First-principles data

At the DFT (r2SCAN) level, an In atom (neighbours O at 2.07, 2.08, 2.14, 2.21, 2.38 and 2.38 Å; nearest metal Zn at 3.07 Å; 2.69 Å from the defect) at interstitial H (charge +1; as a hydroxyl; nearest metals Ga at 2.5 Å, Ga at 2.5 Å, In at 2.7 Å, In at 2.7 Å and In at 3.0 Å) in amorphous InGaZnO4 (cooled at 3 K/ps) (remark: not checked against measurements; a learned potential made the glass; without the cell's charged background, about 0.2 eV higher per unit of positive charge; with the core hole its sign may differ) shows an In 1s binding energy shift without final-state effects, relative to the In average in the defect-free film of 0.19 eV and a ΔE_B(In 1s, initial state) with respect to the same site in the defect-free cell of 0.38 eV.